DFT results

| Compound | Symmetry | System | Method | Remark | Result |
|---|---|---|---|---|---|
| gas-phase reaction CH3CH2CH2N(CH3)CH3 → CH3CH2CH2 + N(CH3)2 | - | - | ωB97M-V//PBE0-D3(BJ) in PySCF | not checked against measurements | ΔH_298K of reaction 326.0 kJ mol⁻¹ |
| 3-layer MoSe2 with AbA BcB CaC stacking | - | stacking order: bottom → top, anions: uppercase | DFT (LDA) | not checked against measurements | VB edge position relative to E_vac on the upper side -5.281 eV; CB edge position vs. top vacuum level -4.357 eV |
| gas-phase dissociative ionization e⁻ + GeH2(PMe3) → GeH2 + PMe3⁺ + 2 e⁻ | - | - | r2SCAN-D4//ωB97X-D3(BJ) | not checked against measurements | thermochemical reaction threshold ΔE(0 K) 9.20 eV |
| Ca-Ta co-doped wurtzite AlN with 33.3% Ca and 16.7% Ta on the cation sites | - | zero external stress, random alloy modelled by one Al24Ca16Ta8N48 SQS, no domain walls | r2SCAN+rVV10 | - | C33 at fixed internal atomic coordinates 336 GPa |
| Al(CH3CH(CH2)CH3)3/Al3Ta(110) (Al-terminated) | - | - | detailed balance with unit sticking on rev-vdW-DF2 | this method missed its lab check on binding energies; some starts fell apart, so it may be short-lived | log10(kd/s⁻¹) for desorption at 200 °C 6.9; log10(kd/s⁻¹) for desorption at 300 °C 9.0; log10(kd/s⁻¹) for desorption at 400 °C 10.5 |
| reaction of Ni(tmeda)Cl2* with Al(CH3)2Cl* to form Ni(tmeda)Cl* and Al(CH3)2Cl2* on Al/Ni-terminated NiAl(110) | - | tmeda: tetramethylethylenediamine | harmonic transition-state theory on rev-vdW-DF2 | this method missed its lab check on barriers; the path may rise further; only an estimate, as no saddle converged; further bonds break past the saddle | log10 of the forward rate constant in s⁻¹ at 200 °C, per site at unit coverages 5.9; log10 of the forward rate constant in s⁻¹ at 300 °C, per site at unit coverages 6.8; log10 of the forward rate constant in s⁻¹ at 400 °C, per site at unit coverages 7.4; lg(k_rev/s⁻¹) at 300 °C, site-normalised, unit coverages -0.9 |
| reaction GeCl2Br(g) → GeCl2(g) + Br(g) | - | - | r2SCAN-D4//ωB97X-D3(BJ) | not checked against measurements | bond cleavage energy at 0 K 1.61 eV |
| loss of one Cl atom from adsorbed SiClOH to the surface, forming SiOH* and Cl*, on Si-terminated Mo5Si3(110) | - | - | harmonic transition-state theory on r2SCAN+rVV10//rev-vdW-DF2 | the same calculation in rev-vdW-DF2 missed its lab check on barriers | lg(k_fwd/s⁻¹) at 200 °C 3.6; lg(k_fwd/s⁻¹) at 300 °C 5.2; lg(k_fwd/s⁻¹) at 400 °C 6.3; lg(k_rev/s⁻¹) at 300 °C, site-normalised, unit coverages 2.5 |
| cubic BP | F-43m, cubic | 1/2[1-10](111) slip, shuffle-type slip plane | HSE06 on r2SCAN geometries | not checked against measurements | unstable stacking fault energy γ_usf with in-plane relaxation also allowed 3756 mJ/m² |
| amorphous Al2O3 between Mo(110) electrodes with 6.2 more O per nm² | - | model's 3 Al atoms bonded to six O in the amorphous Al2O3 in a stack | PBEsol on r2SCAN geometries | atoms' shifts narrowly missed their lab check; one small model of the interface; the stack has a lower, rebuilt form; the shift's zero is unsure by a few tenths of an eV; the frozen core made Al's shifts 12% off in test molecules | average initial-state Al 2p chemical shift referenced to the mean peak position in amorphous Al2O3 between 3 and 5.5 Å from the metal -0.03 eV; lowest initial-state Al 2p chemical shift referenced to the mean peak position in amorphous Al2O3 between 3 and 5.5 Å from the metal -0.40 eV; Al 2p ΔBE (initial state, max) vs. the a-Al2O3 average at 3–5.5 Å from the metal 0.25 eV |
| SiBr4 + SiH2Cl2 → SiBr3Cl + SiH2BrCl (gas-phase ligand exchange) | - | - | transition-state theory with Eckart tunneling on ωB97M-V//ωB97X-D3(BJ) | not checked against measurements | log10 of the per-collision reaction probability at 100 °C in the high-pressure limit -30.5; log10 of the per-collision reaction probability at 200 °C in the high-pressure limit -25.1; log10 of the per-collision reaction probability at 300 °C in the high-pressure limit -21.5; log10 of the per-collision reaction probability at 400 °C in the high-pressure limit -19.0 |
| Ge-O bond breaking by acid hydrolysis (H3O⁺, aqueous) in the Ge(OH)3-OGeH3 cluster model of GeO2 | - | microsolvated by 3 extra waters, 1 mol/L etchant, associative route | ωB97M-V/SMD//B3LYP-D4 | this method missed its lab check; the change with temperature is unreliable; probably too high, as the hydronium must stay beside the bond | activation free energy at 80 °C (largest rise from the reactants or any earlier minimum) 66.7 kJ mol⁻¹; decadic logarithm of the Eyring–Polanyi rate per bond in s⁻¹ at 80 °C with etchant at 1 mol dm⁻³ 3.0; activation free energy at 160 °C (largest rise from the reactants or any earlier minimum) 85.0 kJ mol⁻¹; decadic logarithm of the Eyring–Polanyi rate per bond in s⁻¹ at 160 °C with etchant at 1 mol dm⁻³ 2.7 |